When CaNF in P4/nmm is calculated with r²SCAN, the computed direct band gap is 0.66 eV.
When tetragonal Bi1 Ca1 Na1 O4 in P4122 is calculated with HSE, the computed direct band gap is 3.07 eV, the computed band gap with SOC is 3.05 eV, the density ρ is 5.16 g/cm^3 and the energy above the convex hull of competing phases is 3 meV per atom.
When BeAl2TeSe3 in P1 is calculated with HSE, the computed direct band gap is 2.71 eV.
When orthorhombic Ga2 Ir1 O6 in P21212 is calculated with HSE, the computed direct band gap is 1.37 eV.